Simulation summary

- GaAlAs2 (P-4m2) with S on 1.56% of the As sites (3.4×10²⁰ cm⁻³), ordered alloy, periodic array of neutral dopants, at the undoped r2SCAN lattice: DFT (r2SCAN) (remark: the same calculation in HSE06 missed its lab check) change from spin-orbit coupling in the optical effective mass (undoped host with as many electrons in rigid bands) 0.0 %
- Si3Ge (P-4m2) doped with bismuth to 1.9×10²⁰ cm⁻³ (1.56% of the germanium sites), atomically ordered alloy, neutral dopants on a regular lattice, r2SCAN cell of the dopant-free crystal: DFT (r2SCAN) (remark: the same calculation in HSE06 missed its lab check) change from spin-orbit coupling in the optical effective mass (undoped host with as many electrons in rigid bands) 0.0 %